Computed values

Task: estimate the SG4 result for a neutral Ba vacancy defect (Vac<sub>Ba</sub>) (site 1 of 2) in Ba<sub>2</sub>AgCu in R3m (28 atoms per supercell, pure elements as reference) (remark: doubtful: it includes the strain energy of another functional's geometry).
Answer: formation energy 2.05 eV

Q: What does PBEsol give for a neutral Co-on-Ru antisite (Co<sub>Ru</sub>) (site 2 of 3) in Sc<sub>6</sub>Ru<sub>5</sub>Co in Immm (24 atoms per supercell, pure elements as reference)?
A: The formation energy is 0.26 eV.

Q: What does MACE-MPA-0 (machine-learned potential) give for a neutral Ni vacancy defect (Vac<sub>Ni</sub>) (site 1 of 3) in Ni<sub>3</sub>Au<sub>3</sub>InSn<sub>5</sub> in P3m1 (36 atoms per supercell, pure elements as reference)?
A: The formation energy is 0.68 eV.

Q: What does PBEsol give for a neutral Al vacancy defect (Vac<sub>Al</sub>) (next to 6 Al, 2 Cu and 2 Ir) in TiIrCuAl<sub>6</sub> in P4mm (36 atoms per supercell, pure elements as reference)?
A: The formation energy is 1.38 eV.

Task: estimate the HSE06 result for a neutral P vacancy (next to 2 Ga and 2 In) in In3GaP2As2 in P-4m2 (32-atom cell, from the pure elements) (remark: doubtful: it includes the strain energy of another functional's geometry).
Answer: formation energy 2.88 eV

Q: What does HSE06 give for a neutral Ir vacancy defect (Vac<sub>Ir</sub>) in IrGaO<sub>4</sub> in I4<sub>1</sub>md (24 atoms per supercell, pure elements as reference) (remark: doubtful: it includes the strain energy of another functional's geometry)?
A: The formation energy is 9.24 eV.

Task: estimate the HSE06 result for a neutral O vacancy defect (Vac<sub>O</sub>) in CsRb<sub>2</sub>IrO<sub>4</sub> in I-4m2 (32 atoms per supercell, pure elements as reference) (remark: doubtful: it includes the strain energy of another functional's geometry).
Answer: formation energy 1.43 eV

Task: estimate the HSE06 result for a neutral Pt vacancy defect (Vac<sub>Pt</sub>) in Sc<sub>3</sub>Pt<sub>2</sub>Au in P4/mmm (24 atoms per supercell, pure elements as reference) (remark: doubtful: it includes the strain energy of another functional's geometry).
Answer: formation energy 2.89 eV

Q: What does r²SCAN give for a neutral Mg-on-Sc antisite (Mg<sub>Sc</sub>) (site 1 of 2) in Mg<sub>3</sub>Sc<sub>2</sub>SiO<sub>8</sub> in Cm (28 atoms per supercell, pure elements as reference)?
A: The formation energy is 5.24 eV.

Task: estimate the r2SCAN+D3(BJ) result for the neutral S self-interstitial (S<sub>i</sub>) in KVS<sub>2</sub>O<sub>8</sub> in R-3 (36 atoms per supercell, pure elements as reference).
Answer: formation energy 3.70 eV

Task: estimate the HSE06 result for a neutral Ag-on-P antisite (Ag<sub>P</sub>) (site 1 of 3) in Sr<sub>2</sub>AgCu<sub>3</sub>P<sub>4</sub> in P-4m2 (30 atoms per supercell, pure elements as reference) (remark: doubtful: it includes the strain energy of another functional's geometry).
Answer: formation energy 0.12 eV

Q: What does HSE06 give for a neutral Sn vacancy defect (Vac<sub>Sn</sub>) (site 2 of 6) in Sn<sub>3</sub>Ge<sub>2</sub> in Cm (Ge-rich limit, 30-atom supercell) (remark: doubtful: it includes the strain energy of another functional's geometry)?
A: The formation energy is 2.47 eV.

Q: What does r2SCAN+D3(BJ)-ATM+SOC give for a neutral Pt vacancy defect (Vac<sub>Pt</sub>) in PtCu<sub>6</sub>Zn in P4/mmm (32 atoms per supercell, pure elements as reference) (remark: doubtful: it includes the strain energy of another functional's geometry)?
A: The formation energy is 2.19 eV.

Task: estimate the r²SCAN result for a neutral Cu interstitial in HfZrCu2Sn4 in P4mm (32-atom cell, from the pure elements).
Answer: formation energy 1.00 eV

Task: estimate the PBEsol result for a neutral Ta vacancy in K3ScTa2O9 in P-3m1 (30-atom cell, from the pure elements).
Answer: formation energy 17.40 eV

Task: estimate the HSE06 result for a neutral Bi vacancy defect (Vac<sub>Bi</sub>) (site 3 of 3) in Ba<sub>2</sub>CaPd<sub>3</sub>Bi<sub>4</sub> in P-4m2 (30 atoms per supercell, pure elements as reference) (remark: doubtful: it includes the strain energy of another functional's geometry).
Answer: formation energy 1.55 eV